TaGaSeCl4 in C2 by rVV10 → bulk modulus 19 GPa